Co2BiO6 (space group P-31m), (11-20) surface, 4.9 Å film; DFT (LDA); magnetization M: 0.34 Bohr magnetons per atom
CuFeHf2 (space group No. 225); DFT-HSE06; magnetization M: 0.08 Bohr magnetons per atom
NpOS(100) (space group No. 129), 7.5-Å-thick slab; DFT-PBEsol; magnetization M: 1.00 Bohr magnetons per atom
Co2AgAl (space group P-6m2), (11-20) surface, 6.7 Å film; HISS; magnetization M: 0.97 Bohr magnetons per atom
Cs2IrCl4Br2 (space group I4/mmm), (100) surface, 3.7 Å film; r2SCAN+SOC (remark: doubtful); magnetization M: 0.01 Bohr magnetons per atom
NbFeIrAl (space group F-43m); r2SCAN+rVV10; magnetization M: 0.25 Bohr magnetons per atom
NaO8S2Tm(010) (space group No. 11), 3.4-Å-thick slab; DFT-HSE06; magnetization M: 0.17 Bohr magnetons per atom
CoFe2Mn, (11-20) slab, thickness ≈ 7 Å, Ni substituted for the outermost Mn; DFT-r2SCAN; magnetization M: 2.37 Bohr magnetons per atom
Br3FrMn (space group No. 194); MS1 (remark: not the ground state); magnetization M: 1.00 Bohr magnetons per atom
Al2Co3Ti (space group No. 65); BEEF-vdW; magnetization M: 0.18 Bohr magnetons per atom
Ru2Si, (010) slab, thickness ≈ 8 Å, Co substituted for the outermost Ru; DFT-r2SCAN; magnetization M: 0.55 Bohr magnetons per atom
FePt5Ni6 (space group Immm); DFT-r2SCAN; magnetization M: 0.84 Bohr magnetons per atom
AlCuMnPt, (110) slab, thickness ≈ 11 Å, Cd substituted for the outermost Al; DFT-HSE06; magnetization M: 1.11 Bohr magnetons per atom
Al2CrRu3 (space group No. 65); WC; magnetization M: 0.15 Bohr magnetons per atom
NaCl-type SbTm; WC; magnetization M: 0.75 Bohr magnetons per atom
CoPd, (0001) slab, roughly 8 Å in thickness, corresponding to a {111} face of the cubic parent; DFT-HSE06 (remark: doubtful: the run may have ended in a false, metastable or unconverged electronic or spin state); magnetization M: 1.19 Bohr magnetons per atom
F6MnTi (space group No. 225); PBEsol+SOC; magnetization M: 0.62 Bohr magnetons per atom
MnO8Pt3 (space group No. 166); rVV10 (remark: not the ground state); magnetization M: 0.25 Bohr magnetons per atom
BaF4Mn(010) (space group No. 36), 22.6-Å-thick slab; DFT-PBEsol (remark: not the ground state); magnetization M: 0.83 Bohr magnetons per atom
AlMn2Si (space group No. 123); MS-PBEl; magnetization M: 0.66 Bohr magnetons per atom
Ni4O5Zn(100) (space group No. 12), 8.5-Å-thick slab; DFT-PBEsol (remark: not the ground state; doubtful); magnetization M: 0.35 Bohr magnetons per atom
Nb7Fe6 (space group R-3m), (10-11) surface, 12.6 Å film; DFT-PBEsol; magnetization M: 0.50 Bohr magnetons per atom
Al8HfMn4Sc (space group No. 123); rVV10; magnetization M: 0.51 Bohr magnetons per atom
AlCo4Ni3 (space group No. 123); SOGGA; magnetization M: 0.96 Bohr magnetons per atom
AlCo2Ru (space group No. 225); TASK; magnetization M: 1.19 Bohr magnetons per atom
Ag2Co2O6Te (space group No. 12); DFT-HSE06; magnetization M: 0.55 Bohr magnetons per atom
Co2Pt, (110) slab, ~7 Å thick ({100} of the parent cubic lattice), outermost Co replaced by Fe; PBEsol+SOC; magnetization M: 1.62 Bohr magnetons per atom
CrRu3(0001) (space group No. 194), 6.3-Å-thick slab; LDA+SOC; magnetization M: 0.12 Bohr magnetons per atom
Ni4PdPt3(110) (space group No. 99), 7.6-Å-thick slab; DFT-PBEsol; magnetization M: 0.50 Bohr magnetons per atom
Ga3GdPd2 (space group No. 191); SOGGA; magnetization M: 1.17 Bohr magnetons per atom
CoNb8(100) (space group No. 139), 9.6-Å-thick slab; DFT-r2SCAN; magnetization M: 0.25 Bohr magnetons per atom
CoFeNiPd(110) (space group No. 99), 3.6-Å-thick slab; DFT-PBEsol; magnetization M: 1.52 Bohr magnetons per atom